DFT results

We ran PBEsol on the band of the rock of CH3 bonded to three Ru (the higher in wavenumber of 2 such; one mode per cell) at the reacting site after the step AlMe3 → AlMe2* + Me* on Ru(0001), with a quarter layer of O in hcp hollows (2×2) (1.0 nm² cell) (remark: not checked against measurements; the product may have lower forms) and found that its IR band intensity per simulation cell (electric field along the surface normal) is 0.2 km/mol.